Computed values

We ran PBEsol on monoclinic InCuMgTe<sub>3</sub> (Cm, no. 8) and found that its min. optical phonon freq. at Γ (imag. as negative) is 40.73 cm-1.
We ran HSEsol+SOC on the (110) surface of cubic CuPdYLa (F-43m, no. 216) (t<sub>film</sub> = 10.0 Å) and found that its computed E<sub>gap</sub> is 0.00 eV.
We ran TASK on a neutral O<sub>i</sub> center in tetragonal AuAsO<sub>4</sub> (I-4, no. 82) (48-atom simulation cell) and found that its computed largest energy gap near the Fermi level is 1.899 eV and its computed HOMO-LUMO energy gap ΔE<sub>HL</sub> is 1.899 eV.
When a Ga<sub>Zn</sub> center (14-fold site) in tetragonal Zn<sub>4</sub>NiRh<sub>3</sub> (P4/mmm, no. 123) (25% Ga doping) is calculated with PBEsol+SOC, the density of electronic states g(E) within roughly 0.4 eV on either side of the Fermi level is 0.504 states/eV per atom.
We ran r2SCAN on the (10-11) surface of trigonal Cs<sub>2</sub>Sb<sub>2</sub>Al<sub>2</sub>O<sub>7</sub> (P-3m1, no. 164) (t<sub>film</sub> = 8.7 Å) and found that its EA is 2.37 eV.
We ran r2SCAN on the (100) surface of tetragonal CoZrGe (P4/nmm, no. 129) (t<sub>film</sub> = 9.5 Å) and found that its surface formation energy is 2.14 J m⁻².
When the (110) surface of CrRu2Zn (P4/mmm) (8.1 Å film) is calculated with HISS, the work function Φ is 4.75 eV.
We ran r2SCAN on the (010) surface of monoclinic TaSrF<sub>7</sub> (P2<sub>1</sub>/m, no. 11) (t<sub>film</sub> = 7.2 Å) and found that its E<sub>vac</sub> − E<sub>VBM</sub> is 9.80 eV.
We ran r2SCAN on Pt4Ag2SeS5 (Cm) and found that its mean atomic volume is 19.1 Å³ per atom.
We ran WC on tetragonal HfScMg (P4/nmm, no. 129) and found that its density of electronic states g(E) within roughly 0.2 eV on either side of the Fermi level is 0.910 states/eV per atom.
We ran AM05 on monoclinic Bi<sub>3</sub>RhMn (C2/m, no. 12) and found that its density of electronic states g(E) within roughly 0.4 eV on either side of the Fermi level is 0.555 states/eV per atom, its spin polarisation of the electronic states near the Fermi level is -9.82 % and its maximum spin magnetic moment on a single atom is 4.064 μ_B.
We ran BEEF-vdW on cubic Al<sub>8</sub>Fe<sub>5</sub> (I-43m, no. 217) and found that its density of electronic states g(E) within roughly 0.4 eV on either side of the Fermi level is 0.519 states/eV per atom, its spin polarisation of the electronic states near the Fermi level is -52.70 % and its maximum spin magnetic moment on a single atom is 1.871 μ_B.
We ran vdW-DF-cx on an As<sub>Sb</sub> center in rhombohedral BiCa<sub>2</sub>SbO<sub>6</sub> (R-3, no. 148) (1 of 4 replaced) (remark: doubtful: it includes the strain energy of another functional's geometry) and found that its substitution energy is 0.98 eV.
When a Ni<sub>Ge</sub> center in A15 Mo<sub>3</sub>Ge (12.5% Ni doping) is calculated with HSE12, the density of electronic states g(E) within roughly 0.4 eV on either side of the Fermi level is 0.364 states/eV per atom.
We ran SOGGA on a Ge<sub>V</sub> center in cubic Co<sub>3</sub>V (Pm-3m, no. 221) (1 of 8 replaced) and found that its substitution energy is 0.12 eV.
We ran HSE12s on the (010) surface of monoclinic Ca<sub>5</sub>S<sub>4</sub>Se (C2/m, no. 12) (t<sub>film</sub> = 4.0 Å) and found that its E<sub>vac</sub> − E<sub>VBM</sub> is 5.56 eV.
We ran PET-MAD-S 1.6+D3(BJ) (machine-learned potential) on monoclinic InHg<sub>2</sub>AgS<sub>4</sub> (Cm, no. 8) and found that its G<sub>H</sub> is 10.75 GPa, its Young's modulus E in the Hill approximation is 30.17 GPa, its Voigt-Reuss-Hill Poisson ratio ν<sub>VRH</sub> is 0.403, its longitudinal sound speed in the polycrystalline material is 3.253 km/s, its transverse acoustic velocity v<sub>T</sub> in polycrystalline form is 1.311 km/s and its Debye temperature from elastic constants is 151.3 K.
We ran HSE06 on the (100) surface of tetragonal In<sub>5</sub>PAs<sub>4</sub> (I4/mmm, no. 139) (t<sub>film</sub> = 4.0 Å) and found that its computed E<sub>gap</sub> is 0.00 eV.
We ran r2SCAN on rhombohedral Ir<sub>3</sub>Nb (R-3m, no. 166) and found that its K<sub>0</sub> is 339 GPa.
When the (010) surface of orthorhombic V<sub>3</sub>C<sub>2</sub> (Cmcm, no. 63) (t<sub>film</sub> = 18.6 Å) is calculated with r2SCAN, the density of electronic states g(E) within roughly 0.2 eV on either side of the Fermi level is 0.531 states/eV per atom.
We ran r2SCAN+SOC on a neutral Ir vacancy in Y3Ir2Pd (Cmmm) (24-atom cell) and found that its density of electronic states g(E) within roughly 0.4 eV on either side of the Fermi level is 0.466 states/eV per atom.
We ran PBEsol on orthorhombic Cu<sub>2</sub>O<sub>3</sub> (Fdd2, no. 43) and found that its K<sub>0</sub> is 110 GPa.
When a (110) film of Sr3CaZn2 (about 8 Å thick, with Y for the outermost Ca) is calculated with PBEsol, the work function Φ is 2.81 eV.
We ran HSE06 on the (10-10) surface of trigonal Al<sub>3</sub>RhRu<sub>2</sub> (P-3m1, no. 164) (t<sub>film</sub> = 18.2 Å) and found that its computed E<sub>gap</sub> is 0.00 eV.